First-principles data

Crystal; Symmetry; Case; Theory; Remark; Density of states within about 0.2 eV of the Fermi energy [states/eV per atom]
CHf2In2Ti4(101) surface; No. 139; 4.9 Å film; r2SCAN+SOC; -; 1.281
In3Sn(111) surface; No. 221; 10.8 Å film; r2SCAN+SOC; doubtful; 0.503